{"compound": "CSi", "space_group": "P63mc", "system": "Li interstitial at the C-core 90° basal Shockley partial dislocation, 4H polytype, Burgers vector 1/3⟨1-100⟩, line along ⟨11-20⟩, glide plane (0001), core structure: glide set, with the double-period reconstruction, one defect per 12.3 Å of line", "method": "DFT (r2SCAN)", "remark": "this method missed its lab check in Si", "binding energy to the dislocation (positive if they attract, Fermi level 0.48 eV above the valence band) [eV]": 0.87, "binding energy to the dislocation (positive if they attract, Fermi level 2.4 eV above the valence band) [eV]": 1.50}
{"compound": "AsGa", "space_group": "F-43m", "system": "O interstitial at the Ga core of the vacancy-type Frank partial, b = 1/3⟨111⟩, line direction ⟨110⟩, stacking fault on (111), lowest-energy core structure found, one defect per 16.0 Å of dislocation line", "method": "DFT (r2SCAN)", "remark": "this method missed its lab check in Si", "binding energy to the dislocation (positive if they attract, charge 0) [eV]": 1.44, "binding energy to the dislocation (positive if they attract, charge -2) [eV]": 2.03}